[r²SCAN] intermetallic BaAu2GaAl(100) slab [#119], 4.5 Å film: surface formation energy = 0.9 J/m²